When AgPdTe2 (Pmma) is calculated with HSE, the computed band gap with spin-orbit coupling is 0.00 eV.